{"compound": "ordered In₀.₂₅Ga₀.₅Al₀.₂₅As", "space_group": "I4̄2m", "method": "sX-LDA", "calculated smallest direct gap [eV]": 1.286}
{"compound": "CaAsH", "space_group": "P21/m", "method": "DFT-r2SCAN", "hole mass (harmonic mean over directions) [m_e]": 0.279}
{"compound": "NaCaLaH₆", "space_group": "P3", "method": "PET-MAD-S 1.6 (machine-learned potential)", "lowest optical phonon at the zone centre (negative if imaginary) [cm⁻¹]": 29.74}
{"compound": "LaSnN₂I", "space_group": "P2₁/m", "system": "under 2 GPa", "method": "DFT-r2SCAN", "volume [Å³ per atom]": 23.2}
{"compound": "EuNiZnAl₂", "space_group": "Fmm2", "method": "PBEsol+U", "density of states within about 0.4 eV of the Fermi level [states/eV per atom]": 0.658, "spin polarisation near the Fermi level [%]": 9.32, "largest spin moment on one atom [μB]": 6.691}
{"compound": "YCuSnSe2S", "space_group": "Cc", "method": "DFT-HSE06", "calculated smallest direct gap [eV]": 2.276}
{"compound": "Nb5Ni", "space_group": "Cmmm", "method": "DFT-HSE06", "remark": "without LO-TO splitting", "highest zone-center phonon [cm⁻¹]": 251}
{"compound": "LiZrNO", "space_group": "Pmmn", "method": "HSE06+BSE", "refractive index at 589 nm with excitons": 2.609}
{"compound": "MgIn₄As₄Se", "space_group": "R3m", "method": "DFT-r2SCAN", "remark": "doubtful: the gap is so narrow that the bands may be inverted", "hole mass (harmonic mean over directions) [m_e]": 0.089}
{"compound": "VAuAl", "space_group": "P6₃/mmc", "method": "DFT-PBEsol", "remark": "not the ground state", "lowest optical phonon at the zone centre (negative if imaginary) [cm⁻¹]": 75.23}
{"compound": "ScAgSnS3", "space_group": "Cmc21", "method": "r²SCAN+rVV10", "volume [Å³ per atom]": 22.0}
{"compound": "Ti₂PdNi₃Al₂", "space_group": "P4̄m2", "system": "[001], [100] shear strain component = +4.5%", "method": "HSEsol+SOC", "calculated band gap [eV]": 0.00}
{"compound": "AgCd₂GaSe₂S₂", "space_group": "Fmm2", "method": "DFT-HSE06", "calculated band gap [eV]": 1.79}
{"compound": "B₂PSb", "space_group": "R3m", "system": "uniaxial strain ε = +0.5% along [0001]", "method": "DFT (LDA)", "volume [Å³ per atom]": 14.7}
{"compound": "NiAs-type TiAs", "method": "rMS-RPBEl", "density of states within about 0.2 eV of the Fermi level [states/eV per atom]": 0.760, "mean Fermi velocity [10⁵ m/s]": 3.185}
{"compound": "MgSiF₆", "space_group": "Fm3̄m", "method": "DSH+SOC", "calculated smallest direct gap [eV]": 15.01}